We ran rev-vdW-DF2//r2SCAN+rVV10 on the reaction Ru(tmm)(CO)3 → Ru(tmm)(CO)2* + CO* (Ru(tmm)(CO)3 = tricarbonyl(trimethylenemethane)ruthenium) at a full inhibitor layer of CF3COOH (bound by CF3COOH → C2O2F3* + ½ H2; 6.1 per nm²), less one molecule per cell, on clean (111) surface of copper (surface cell area 1.48 nm²) (remark: not checked against measurements; a surface atom is drawn up, over an unknown barrier; the inhibitors move aside, over an unknown barrier) and found that its reaction energy with the products still adsorbed, referenced to the separated reactants is 0.96 eV. When F on O's site in amorphous Ga2O3 (at an O site originally bonded to Ga at 1.86 Å, Ga at 1.94 Å, Ga at 2.05 Å, Ga at 2.08 Å, Fermi level at the conduction band minimum, against ½F2 and ½O2) is calculated with HSE06 (relaxed in HSE06) (remark: a learned potential made the glass; not checked against measurements; one site in one model; a lower form of another sort isn't counted), the E^f (q = +1) is 0.47 eV. We ran DFT (LDA) on bilayer InSe (parallel, AbbA BccB → AbbA CaaC sliding) (stacking notation starts at the bottom, capitals mark anions) (remark: not checked against measurements; the LDA lacks long-range dispersion) and found that its energy per unit area required to separate the layers is 10.27 meV Å⁻². We ran ωB97M-V//r2SCAN+rVV10 on AlMe2(OiPr) adsorbed on bare Si0.5Ge0.5(100), with buckled dimers (p(2×2)) (adsorbed as the whole molecule, 0.82 per square nanometre) (remark: the same calculation in r2SCAN+rVV10 missed its lab check; one random arrangement of the alloy; counts from the monomer, though the vapour can be largely dimers; at best metastable, as a reacted form is lower in r2SCAN+rVV10) and found that its adsorption energy, negative when adsorption is favourable is -2.81 eV.